Calculated properties

YCuOSe (P4/nmm, no. 129), vacancy on the copper sublattice (V$_\text{Cu}$), growth conditions giving the lowest defect formation energy; r2SCAN with HSE06 band edges; defect formation energy at mid-gap: -0.48 eV
Cd$_3$ZnO$_4$ (Pmn2$_1$, no. 31), aluminum-for-zinc substitution (Al$_\text{Zn}$), growth conditions giving the lowest defect formation energy; r2SCAN with HSE06 band edges (remark: further charges may be stable; Its formation energy is below zero at every Fermi level, so either the crystal takes up this defect in bulk, or a competing phase that would limit it isn't listed); defect formation energy at mid-gap: -1.59 eV
Sr$_6$CaZr(BO$_3$)$_6$ (R$\bar{3}$, no. 148), vacancy on the zirconium sublattice (V$_\text{Zr}$), growth conditions giving the lowest defect formation energy; r2SCAN with HSE06 band edges; defect formation energy at mid-gap: 0.90 eV
CaNb$_2$O$_4$ (Pbcm, no. 57), carbon-for-oxygen substitution (C$_\text{O}$), lattice site 8e (0.01, 0.14, 0.5), growth environment where the defect forms most readily; r2SCAN with HSE06 band edges (remark: further charges may be stable); defect formation energy at mid-gap: 2.03 eV